Simulation summary

compound  functional  remark  result
P212121 GeF2(011) with a Pnnm CaBr2(110) overlayer  r²SCAN+rVV10  -  work of separation 0.387 J/m²; shortest distance across 2.22 Å; interface dipole 0.499 eV
Cmcm Ca3VN3(010) with an I4/mmm HfH2(101) overlayer  r²SCAN+rVV10  this method failed a lab check: work of separation  work of separation 1.17 J/m²
Pm-3m KZnF3(100) with a P6/mmm TaB2(10-12) overlayer  r²SCAN+rVV10  -  shortest distance across 2.02 Å; interface dipole -0.883 eV
InAs–In0.8125Al0.125Ga0.0625As heterointerface, strained to GaP0.1875Sb0.8125 (001)  HSE06 + spin-orbit coupling  -  electron barrier from the first layer into the second 0.175 eV; hole barrier from the first layer into the second 0.119 eV; calculated first layer's gap 0.315 eV; calculated second layer's gap 0.609 eV
P41212 Ti5Si4(001) with a R3m NiS(10-11) overlayer  r²SCAN+rVV10  -  work of separation 3.03 J/m²; shortest distance across 2.21 Å; contact potential 1.87 eV
Fm-3m Pt(111) with a P4/mbm Nb3B2(110) overlayer  r²SCAN+rVV10  -  work of separation 5.50 J/m²; shortest distance across 2.48 Å; contact potential -1.03 eV
P2/c InTaO4(110)/P21/c Ba2TiO4(10-1) junction  r²SCAN+rVV10 with HSE06 band edges  -  valence offset (film less substrate) -0.111 eV; conduction offset (film less substrate) -0.516 eV
Sn on top of AlGaSb2(001)  r²SCAN with HSE06 band edges  this method failed a lab check: a barrier's change between two contacts on one III–V crystal; this method failed a lab check: a barrier's change between two nitrides or other such compounds on Si or Ge  electron barrier 0.0551 eV; hole barrier 0.793 eV
V in Cu  DFT-r2SCAN  -  slope of the stacking-fault energy 0.309 mJ/m² per at.%; stacking-fault energy of the pure metal 51.1 mJ/m²; volume added per dissolved atom 3.91 Å³
R-3m B6As(10-11)/Fm-3m MgO(100) junction  r²SCAN+rVV10 with HSE06 band edges  -  valence offset (film less substrate) -0.624 eV; conduction offset (film less substrate) -3.93 eV
P42/nmc ZrO2(001)/Pbca HfO2(010) junction  r²SCAN+rVV10 with HSE06 band edges  -  valence offset (film less substrate) -0.211 eV; conduction offset (film less substrate) -0.528 eV
P6/mmm HfB2(10-11) with a Fm-3m TbAs(100) overlayer, fit 2  r²SCAN+rVV10  -  work of separation 1.77 J/m²; shortest distance across 2.15 Å; contact potential -0.325 eV
P63/mmc InGaO3(0001) with a R-3m RbHoO2(0001) overlayer, fit 2  r²SCAN+rVV10  -  work of separation 0.559 J/m²; shortest distance across 3.10 Å; interface dipole -2.95 eV
Ta on top of AlGaSb2(001)  DFT-r2SCAN  -  interface energy 0.772 J/m²
Imma BaAg2(011) on I4/mmm Pt2Si(112)  r²SCAN+rVV10  -  work of separation 2.02 J/m²; shortest distance across 2.52 Å; contact potential -3.03 eV
F-43m GaSb(110) with a P63/mmc Ta4AlC3(0001) overlayer  r²SCAN+rVV10  this method failed a lab check: work of separation  work of separation 2.47 J/m²